Sc$_{2}$GeTe$_{4}$(100) slab (space group I$\bar{4}$m2, tetragonal), 5.8 Å thick layer | HSEsol | calculated band gap 1.41 eV